Formula  Case  Method  Remark  Result
Ni_6 cluster on the clean TiC(100) surface  lowest-energy 2D structure, lying flat  r²SCAN+rVV10  -  d_min(Ni-Ni) in the cluster 2.30 Å; distance to the nearest surface C atom 1.85 Å; cluster charge by Bader (QTAIM) partitioning 0.10 e; Hirshfeld-partitioned net spin moment on the supported cluster 4.2 μ_B; E_adh (vs. isolated cluster at its as-adsorbed geometry, positive if bound) 12.79 eV
Ni_5 on ML 1T-PtSe2  energetically preferred 3D or upright adsorption geometry  r²SCAN+rVV10  the heaped form may be barely stable, or a saddle  d_min(Ni-Ni) in the cluster 2.30 Å; distance to the nearest surface Se atom 2.28 Å; cluster charge by Bader (QTAIM) partitioning 0.88 e; Hirshfeld-partitioned net spin moment on the supported cluster 3.3 μ_B; E_adh (vs. isolated cluster at its as-adsorbed geometry, positive if bound) 5.40 eV